First-principles data

intermetallic W₄CuAgAl₆ in C2/m, #12 by DFT-LDA -> calculated electronic band gap 0.00 eV
intermetallic Ti₂Ru₃Bi₂ in R3m, #160, on the lattice of Ti2Ru3Sb2 by DD-PBE0 -> calculated electronic band gap 0.49 eV